Calculated properties

Crystal, Method, Remark, Length of the breaking Mo-C bond in the transition state [Å], C-H bond length in the transition state (forming bond) [Å], "Magnitude of the imaginary vibrational wavenumber at the saddle point, slab kept rigid [1/cm]", net charge on the adsorbate at the saddle point (Bader partitioning) [e], Zero-point energy correction to the forward activation energy [eV]
elementary step MoO2(C2H5)F* + H* → MoO2F* + C2H6* on Mo(110), rev-vdW-DF2, "the saddle is only one stage's, and another may be higher; DFT didn't follow the whole path", 2.25, 1.53, 797, -1.91, 0.04